DFT results

r2SCAN+rVV10 predicts that Y2Se (space group Cmcm) has a mean atomic volume of 27.6 Å^3/atom.